Simulation summary

According to DFT (r2SCAN), an O atom (bonded to 1 In and 2 Ga; 3.89 Å from the defect) at an O vacancy with two H 3.9 and 4.1 Å away (charge 0; as two H on metals; the missing O was bonded to 3 Ga; the metals nearest to the vacant site are Ga at 2.1 Å, Ga at 2.1 Å, Ga at 2.8 Å, Ga at 2.9 Å and Ga at 2.9 Å) in amorphous In-Ga-O with In:Ga = 1:5 (remark: not checked against measurements; a learned potential made the glass; includes a lasting rearrangement of the glass; with the core hole its sign may differ) has an initial-state O 1s binding-energy shift (relative to its element's mean in the defect-free film) of 0.43 eV and an initial-state O 1s binding-energy shift (relative to the same atom without the defect) of 0.51 eV.
At the harmonic transition-state theory on optB88-vdW//rev-vdW-DF2 level, the N2H4* → 2 NH2* step on Ir(111) bearing an adlayer of 2.9 CH2CHCH2/nm² (cell cross-section 1.03 nm^2) (remark: the same calculation in rev-vdW-DF2 missed its lab check on clean surfaces' barriers; the layer rearranges into a higher form than its reference, and a lower one may exist) shows a log10 of the forward rate constant in s⁻¹ (200 °C) of 10.4, a log10 of the forward rate constant in s⁻¹ (300 °C) of 10.7, a log10 of the forward rate constant in s⁻¹ (400 °C) of 10.9 and a log10 of the backward rate constant in s⁻¹ (300 °C, per site at unit coverages) of 0.0.
At the r²SCAN+rVV10 level, Pca2₁ ZrO2 with Ge on 6.25% and Ti on 6.25% of the cation sites (fully relaxed, one Zr28Ge2Ti2O64 SQS, lowest unconstrained polarization switching pathway found for 32 f.u.) (remark: the polar phase is strongly distorted) shows a volume per cation site (at the transition state) of 33.84 Å³ and a calculated band gap (at the transition state) of 3.59 eV.
At the DD-PBE0 on HSE06 geometries level, the W_Al defect in w-AlN (charge +2, spin 1/2, about Cs symmetry, nucleus: N with 1 W at 1.96 Å and 3 Al at 1.96 Å, 1.96 Å from the atom with the most spin) shows an isotropic ¹⁴N hyperfine coupling a of -2.48 MHz, an axial ¹⁴N hyperfine coupling b (A∥ = a + 2b) of 3.32 MHz, a quadrupole coupling eQVzz/h of ¹⁴N of -0.82 MHz and a net spin on the atom (in its Voronoi cell) of 0.064 electrons.
At the HSE06 on r²SCAN geometries level, an O atom (neighbours Ga at 1.97 Å (which has 6 O), In at 2.14 Å (6 O), In at 2.23 Å (6 O), In at 2.47 Å (5 O); 3.54 Å from the defect) at an O vacancy holding one H (charge -1; as H on metal; the missing O was bonded to 3 In and 1 Ga; nearest metals Ga at 1.7 Å, In at 2.0 Å, In at 2.4 Å, In at 2.7 Å and In at 2.9 Å) in amorphous In-Ga-O with In:Ga = 1:1 (remark: such values missed their lab check; a learned potential made the glass; the structure isn't a minimum in HSE06; it may ionize in a larger cell; metals trap two of the electrons, and in HSE06 such forms are almost never as stable as charge +1; the sign means little, as η is near 1) shows a quadrupole coupling C_Q of ¹⁷O of 3.09 MHz and a field-gradient asymmetry η of 0.89.
At the HSE06 on r²SCAN+rVV10 geometries level, zinc blende Zn0.67Mg0.33O with uncompensated vacancies on 4.17% of the O sites (zero pressure, one Zn32Mg16O46 SQS) (remark: not checked against measurements) shows a highest filled level relative to the wurtzite phase's (aligned at the anions) of 0.19 eV and a lowest empty level relative to the wurtzite phase's (aligned at the anions) of -0.35 eV.
At the RPBE ΔSCF on r²SCAN+rVV10 geometries level, a C atom (bonded to 3 H and C) of intact adsorbed HNEtMe on pristine TiN (100) facet (adsorbed at a surface density of 0.86 × 10¹⁴ per cm²) (remark: its lab check passed, but had no case like this; the hole is probably overscreened in this small cell) shows a core-level C 1s binding energy (from the Fermi level, calibrated to one measured line) of 286.29 eV.
At the DFT (r2SCAN) level, an O atom (neighbours Ga at 1.77 Å (which has 5 O), Ga at 1.82 Å (5 O); 2.56 Å from the defect) at interstitial H (charge -1; as H on metal; nearest metals In at 1.8 Å, In at 2.2 Å, In at 2.8 Å, Ga at 3.6 Å and In at 3.6 Å) in a-InGaZnO (In:Ga:Zn = 3:1:1) (remark: such values missed their lab check; a learned potential made the glass; the structure isn't a minimum in HSE06; usually not the lowest form at this charge; includes a lasting rearrangement of the glass; the sign means little, as η is near 1) shows a quadrupole coupling C_Q of ¹⁷O of -5.33 MHz and a field-gradient asymmetry η of 0.96.
According to hybrid DFT (HSE06), a S_O-V_Si pair in α-quartz O2Si in P3221 (charge +1, spin 1/2, about C1 symmetry, nucleus: O with 1 S at 1.59 Å and 1 Si at 1.66 Å, 1.59 Å from the atom with the most spin) (remark: this charge is never the stable one) has a net p spin on the atom (in its PAW sphere) of 0.039 electrons.
At the DFT (r2SCAN) level, brittle cleavage on a (001) plane containing an interstitial hydrogen layer in MoSi2 in I4/mmm (C11b structure, 2.44 H per nm² or 1 per 4 primitive cells of the plane, neutral cell, cut between atomic planes 1.33 Å apart, with Si outermost on both sides, with H in the crystal before cleaving) shows a Bader charge of H of -0.63 e, a shortest H-Si distance of 1.787 Å and an expansion normal to the sheet of 0.01 Å.
According to PBEsol on HSE06 geometries, the Cr_B defect in c-BN (charge 0, spin 3/2, about C2v symmetry, nucleus: Cr with 4 N at 1.81 to 1.82 Å, part of the defect and with the most spin) (remark: not checked against measurements) has a quadrupole coupling eQVzz/h of ⁵³Cr of 46.2 MHz.
At the harmonic transition-state theory on rev-vdW-DF2 level, MoOCl3* → MoOCl2* + Cl* on Mo(110) precovered with 10.7 Si/nm² (cell cross-section 1.12 nm^2) (remark: this method missed its lab check on clean surfaces' barriers; the surface itself rearranges; may be too fast, as any rise to the separated fragments isn't counted) shows a log10 of the forward rate constant in s⁻¹ (200 °C) of 10.3, a log10 of the forward rate constant in s⁻¹ (300 °C) of 10.8 and a log10 of the forward rate constant in s⁻¹ (400 °C) of 11.1.
At the TASK on r²SCAN geometries level, cubic SrTiO3 (Pm-3m) with La on 12.5% of the Sr sites (2.1×10²¹ cm⁻³) (periodic array of neutral dopants, at the undoped r2SCAN lattice, no spin-orbit coupling) (remark: not checked against measurements; forms that distort the whole host were lower) shows a number of free electrons per dopant of 1.
At the HSE06-D3(BJ)//r²SCAN+rVV10 level, the etch step F2(g) → F (on the site's neighbour Ge) + F (on the site's own Ge), with the surface's Ge-Ge (the named bond) parted (the first reaction of F2 near the Ge-Ge chain bond of (*Ge)(*GeH)2GeF) on Ge(110), with one H on each top Ge atom (1.36 nm² cell) (remark: its k-points omit Γ, so the gap may be too wide) shows a calculated gap of the thin slab with its surface states (before the step) of 2.47 eV, a highest occupied level of the slab (before the step, relative to vacuum) of -5.35 eV, a lowest unoccupied level of the slab (before the step, relative to vacuum) of -2.88 eV and a calculated gap of the thin slab with its surface states (with the products adsorbed) of 2.41 eV.
At the DFT (r2SCAN) level, an H atom (neighbours In at 1.84 Å (which has 4 O), In at 2.05 Å (5 O), Ga at 2.19 Å (3 O); nearest O at 2.64 and 2.72 Å) at an O vacancy holding one H (charge 0; as H on metal; the missing O was bonded to 2 In and 2 Ga; nearest metals Ga at 1.8 Å, In at 2.0 Å, In at 2.3 Å, Ga at 2.5 Å and Ga at 3.7 Å) in amorphous In-Ga oxide (In:Ga = 1:2) (remark: a learned potential made the glass; it may ionize in a larger cell; this form is never the stable one in HSE06) shows a net s spin on the atom (in its PAW sphere) of 0.019 electrons.
At the r²SCAN+rVV10 level, the band of the O-H stretch of weakly hydrogen-bonded OH bonded to Ga (one mode per cell) at the reacting site before the step O-H* + HfCl4 → O-HfCl3* + HCl on amorphous InGaZnO4 with a surface OH density of 6.9 nm⁻² (supercell cross-section 1.2 nm²) (remark: one small patch, and a learned potential made the glass) shows a mean length of the stretching bonds of 0.969 Å, a Cartesian force constant between the bond's two atoms (along the bond) of 47.1 eV/Å² and a hydrogen-bond length from H to O of 2.21 Å.